First-principles data

## stumpflite (PtSb), (11-20)-oriented surface, film thickness 8.5 Å
GGA-PBE results
DOS within ~0.2 eV of EF: 0.436 states/eV per atom

## AgCuNiSn (F-43m), (110) surface, 6.7 Å film
GGA-PBE results
DOS within ~0.2 eV of EF: 0.515 states/eV per atom

## ZrSnS2Se2 (P2/m)
optB86b-vdW results
remark: doubtful
DOS within ~0.2 eV of EF: 0.162 states/eV per atom

## Ni2TlS2 (I4/mmm)
DFT-LDA results
DOS within ~0.2 eV of EF: 0.871 states/eV per atom

## CoNi2Si6 (I4/mmm), (100)-oriented surface, film thickness 3.8 Å
GGA-PBE results
DOS within ~0.2 eV of EF: 0.398 states/eV per atom

## B1 ZrN, (001)-oriented surface, film thickness 6.8 Å
optB88-vdW results
DOS within ~0.2 eV of EF: 0.324 states/eV per atom

## AgPb, (110)-oriented film, about 13 Å thick, with lithium in place of the outermost silver
GGA-PBE results
DOS within ~0.2 eV of EF: 0.346 states/eV per atom

## Ti2CN (P4/mmm), (110)-oriented surface, film thickness 8.5 Å
GGA-PBEsol results
DOS within ~0.2 eV of EF: 0.262 states/eV per atom

## CdI2-type FeBr2 (P-3m1), sheet, 3 layers
GGA-PBE results
DOS within ~0.2 eV of EF: 0.875 states/eV per atom
DOS spin polarization near EF: -100 %
maximum site-projected spin moment: 3.495 μB

## PtSeTe (P3m1), (11-20)-oriented surface, film thickness 9.8 Å
GGA-PBE results
DOS within ~0.2 eV of EF: 0.290 states/eV per atom

## MnFe (Pm-3m)
rSCAN results
DOS within ~0.2 eV of EF: 0.958 states/eV per atom
mean magnitude of the group velocity on the Fermi surface: 3.749 10⁵ m/s
DOS spin polarization near EF: 51.05 %
maximum site-projected spin moment: 1.819 μB

## Sc2Ni2In (P4/mbm), (100) surface, 7.1 Å film
GGA-PBE results
remark: doubtful
DOS within ~0.2 eV of EF: 0.680 states/eV per atom

## Nb2MoN3 (Cmcm), (100)-oriented surface, film thickness 13.1 Å
GGA-PBE results
DOS within ~0.2 eV of EF: 0.441 states/eV per atom

## rock salt TaC (Fm-3m), (001)-oriented surface, film thickness 13.4 Å
RPBE results
DOS within ~0.2 eV of EF: 0.281 states/eV per atom

## Si2CGe (R3m), (11-20) surface, 6.9 Å film
WC results
DOS within ~0.2 eV of EF: 0.290 states/eV per atom

## LiAlSi (P4/nmm), (001)-oriented surface, film thickness 19.9 Å
r²SCAN+D3(BJ) results
DOS within ~0.2 eV of EF: 0.107 states/eV per atom